Computed values

With DFT (r2SCAN), we obtain for Mg<sub>2</sub>Ni<sub>6</sub>B (Fm-3m, #225) (remark: metallic, and in good metals electrons carry most of the heat) a bulk over shear modulus of 2.57, a longitudinal sound speed of 6.10 km/s, a transverse sound speed of 3.09 km/s, a mean sound speed of 3.46 km/s, a Debye temperature of 461 K and a minimum lattice thermal conductivity of 1.4 W/(m K).
Calculations on Na<sub>4</sub>B<sub>2</sub>O<sub>5</sub> (C2/c, #15) with hybrid DFT (HSE06) yield a calculated least direct gap of 5.70 eV and a calculated band gap with spin-orbit coupling of 5.67 eV.